Computed values

According to N12, CrGeO4 in I4_1md has a magnetization M of 0.33 μB/atom. At the r2SCAN level, CrMn2Si in P4/mmm shows a cell parameter a of 2.794 Å and a c-axis length of 5.488 Å. At the HSE06 level, Ca3MgTi4O12 in Pm shows a mean bond length at the Ca site for 8-fold coordination of 2.476 Å and a mean bond length at the Mg site for 8-fold coordination of 2.435 Å. At the SevenNet-l3i5 (machine-learned potential) level, Mg3HfTi2N6 in C2/m shows a V/N of 10.4 A^3/atom. At the PBEsol level, a neutral Te-on-Na antisite in Rb5NaO2Te in P4/mmm (36-atom cell, from the pure elements) shows a defect formation energy of -0.40 eV. At the r2SCAN level, Ba2IrZnO6 in Fm-3m (remark: not the ground state) shows a theoretical widest DOS gap near the Fermi level EF of 0.672 eV and a theoretical ε(lowest unoccupied) − ε(highest occupied) of 0.400 eV. At the HSE12s level, carbon-site oxygen in Zr3AlC2 MAX phase (site fraction 1/12) shows a density of states N(E) averaged over approximately EF ± 0.4 eV of 0.237 states/eV per atom. According to LDA, a (11-20)-oriented Zr4GaPN2 surface in P-6m2 (5.0 Å thick film) has an electron work function of 3.82 eV.